Calculated properties

With DFT (PBEsol), we obtain for the (10-11) face of lonsdaleite Ge (d_slab = 10.7 Å, hydrogen termination) a surface formation energy with respect to the bulk and H2 molecules of 0.407 J/m2.

With rSCAN, we obtain for the (111) surface of diamond cubic Si [Fd-3m] (6.3 Å film, hydrogen-capped) (remark: doubtful: it includes the strain energy of another functional's geometry) a surface formation energy with respect to the bulk and H2 molecules of 0.097 J/m2.

Calculations on the (11-20) surface of Ge3Si [P3m1] (7.9 Å film, hydrogen-capped) with PET-OMat-S (machine-learned potential) yield a surface formation energy with respect to the bulk and H2 molecules of 0.205 J/m2.

With DFT (PBE), we obtain for the (110) surface of 3C-SiC [F-43m] (15.4 Å film, hydrogen-capped) (remark: doubtful: it includes the strain energy of another functional's geometry) a surface formation energy with respect to the bulk and H2 molecules of -0.073 J/m2.

Calculations on the (110) surface of zinc-blende SiGe [F-43m] (7.9 Å film, hydrogen-capped) with DFT-LDA yield a surface formation energy with respect to the bulk and H2 molecules of 0.182 J/m2.

With PET-OMat-S (machine-learned potential), we obtain for the (100) face of SnSi2Ge3 [I-4m2, tetragonal] (d_slab = 8.1 Å, hydrogen termination) a surface formation energy with respect to the bulk and H2 molecules of 0.181 J/m2.

With DFT (PBE), we obtain for the (11-20) face of Sn2GeSi [P3m1, trigonal] (d_slab = 8.6 Å, hydrogen termination) a surface formation energy with respect to the bulk and H2 molecules of 0.135 J/m2.

With DFT (PBE), we obtain for the (111) face of C [Fd-3m, cubic] (d_slab = 4.1 Å, hydrogen termination) a surface formation energy with respect to the bulk and H2 molecules of -0.963 J/m2.

With PET-OMat-S (machine-learned potential), we obtain for the (010) face of SiSn [Imm2, orthorhombic] (d_slab = 3.7 Å, hydrogen termination) a surface formation energy with respect to the bulk and H2 molecules of 0.144 J/m2.

With DFT (PBE), we obtain for the (11-20) face of GeSi3 [R3m, rhombohedral] (d_slab = 3.9 Å, hydrogen termination) (remark: doubtful: it includes the strain energy of another functional's geometry) a surface formation energy with respect to the bulk and H2 molecules of 0.075 J/m2.

With DFT (PBEsol), we obtain for the (11-20) face of Si2GeSn [R3m, rhombohedral] (d_slab = 8.2 Å, hydrogen termination) a surface formation energy with respect to the bulk and H2 molecules of 0.212 J/m2.

Calculations on the (11-20) surface of Ge3Sn [P3m1] (4.2 Å film, hydrogen-capped) with PET-OMat-S (machine-learned potential) yield a surface formation energy with respect to the bulk and H2 molecules of 0.257 J/m2.

With revTPSS, we obtain for the (11-20) face of GeSi5 [P3m1, trigonal] (d_slab = 7.8 Å, hydrogen termination) (remark: doubtful: it includes the strain energy of another functional's geometry) a surface formation energy with respect to the bulk and H2 molecules of 0.110 J/m2.

Calculations on the (10-10) face of SnGe [P63mc, hexagonal] (d_slab = 11.1 Å, hydrogen termination) with PET-OMat-S (machine-learned potential) yield a surface formation energy with respect to the bulk and H2 molecules of 0.309 J/m2.